First-principles data

Calculations on CoTa₂Si₂ in C2/m, #12 with r²SCAN yield a cell length a of 9.606 Å, a lattice constant b of 3.659 Å, a cell length c of 9.023 Å, a density ρ of 11.40 g cm⁻³, a mean nearest-neighbor separation of 2.366 Å and a β angle of the conventional unit cell of 118.8 degrees.
Calculations on In₄PAs₃ in R3̄m, #166 with GGA-PBEsol yield a cell length a of 3.954 Å, a cell length c of 38.98 Å, a density ρ of 6.748 g cm⁻³, a mean nearest-neighbor separation of 2.784 Å and a shortest interatomic distance d_min of 2.744 Å.
With r²SCAN, we obtain for a palladium atom occupying a gold lattice site (Pd_Au) (next to 2 In, 4 Mg and 3 Y) in InAu₃Y₃Mg₂ in Cm, #8 (1 out of 9) a cell length a of 7.639 Å, a lattice constant b of 13.05 Å, a cell length c of 4.075 Å, a mean dopant–neighbour distance over the 9 closest atoms of 2.858 Å and a relative change in mean atomic volume of -0.428 %.
Calculations on PtFeSc₂ in P4/mmm, #123 with r²SCAN yield a cell length a of 3.210 Å, a cell length c of 6.283 Å, a density ρ of 8.742 g cm⁻³, a mean nearest-neighbor separation of 2.735 Å and a shortest interatomic distance d_min of 2.708 Å.
Calculations on Ruddlesden–Popper NiK₂F₄ with HSE (remark: not the ground state) yield a cell length a of 4.039 Å, a cell length c of 13.13 Å, a density ρ of 3.300 g cm⁻³, a mean nearest-neighbor separation of 2.194 Å and a shortest interatomic distance d_min of 2.008 Å. In experiments on NiK2F4 (I4/mmm), a = 4.01, c = 13.08 Å (NiK2F4 type).
Calculations on MgHfN2 in R-3m with GGA-PBEsol yield a cell length a of 3.166 Å, a cell length c of 15.27 Å, a density ρ of 8.677 g cm⁻³, a mean nearest-neighbor separation of 2.208 Å and a shortest interatomic distance d_min of 2.188 Å.
Calculations on a calcium atom occupying a strontium lattice site (Ca_Sr) in Ag₂SrBaTe₂F₂ in P4mm, #99 (1 out of 4) with r²SCAN yield a cell length a of 4.416 Å, a cell length c of 9.730 Å, a mean dopant–neighbour distance over the 4 closest atoms of 2.363 Å and a relative change in mean atomic volume of -0.891 %.
With r²SCAN, we obtain for a tungsten atom occupying a niobium lattice site (W_Nb) in NbV₂TiO₈ in Cmm2, #35 (1 out of 4) a cell length a of 6.486 Å, a lattice constant b of 6.552 Å, a cell length c of 5.936 Å, a mean dopant–neighbour distance over the 6 closest atoms of 1.923 Å and a relative change in mean atomic volume of 0.124 %.
With r²SCAN, we obtain for a nickel atom occupying a copper lattice site (Ni_Cu) in Cu₄PdYb in F4̄3m, #216 (1 out of 16) a cell length a of 6.976 Å, a mean dopant–neighbour distance over the 6 closest atoms of 2.455 Å and a relative change in mean atomic volume of -0.595 %.
With GGA-PBEsol, we obtain for an arsenic atom occupying a manganese lattice site (As_Mn) in AlMn in Pm3̄m, #221 (1 out of 16) a cell length a of 2.932 Å, a mean dopant–neighbour distance over the 8 closest atoms of 2.583 Å and a relative change in mean atomic volume of 1.930 %.
With r²SCAN, we obtain for a tantalum atom occupying a scandium lattice site (Ta_Sc) in Al₂Ni₂Sc in P4/nmm, #129 (1 out of 8) a cell length a of 3.790 Å, a cell length c of 10.33 Å, a mean dopant–neighbour distance over the 16 closest atoms of 3.032 Å and a relative change in mean atomic volume of -1.064 %.
Calculations on an indium atom occupying an aluminum lattice site (In_Al) (site 1 of 2) in AlScN₂ in P3m1, #156 (1 out of 8) with r²SCAN yield a cell length a of 3.336 Å, a cell length c of 10.54 Å, a mean dopant–neighbour distance over the 4 closest atoms of 2.150 Å and a relative change in mean atomic volume of 2.510 %.
With r²SCAN, we obtain for TaTi₅Sb₂ in P4̄m2, #115 a cell length a of 5.202 Å, a cell length c of 5.250 Å, a density ρ of 7.758 g cm⁻³, a mean nearest-neighbor separation of 2.670 Å and a mean Ta–neighbor distance (14 nearest neighbors) of 3.022 Å.
With r²SCAN, we obtain for Zn substituting for Cu (next to 6 Co, 2 Cu and 4 Pt) in Co3Pt2Cu3 in Pmmm (1 in 12) a cell length a of 3.778 Å, a lattice constant b of 3.766 Å, a cell length c of 7.103 Å, a mean dopant–neighbour distance over the 12 closest atoms of 2.632 Å and a relative change in mean atomic volume of 0.443 %.
With HSE, we obtain for a tellurium atom occupying an iodine lattice site (Te_I) in Zn₂NI in Pnma, #62 (1 out of 8) a cell length a of 6.348 Å, a lattice constant b of 6.270 Å, a cell length c of 8.057 Å, a mean dopant–nearest-neighbour distance of 2.835 Å and a relative change in mean atomic volume of -0.077 %.
With r²SCAN, we obtain for WCo2Ni in P4/mmm a cell length a of 3.625 Å, a cell length c of 3.469 Å, a density ρ of 13.13 g cm⁻³, a mean nearest-neighbor separation of 2.509 Å and a mean Ni–neighbor distance (12 nearest neighbors) of 2.527 Å.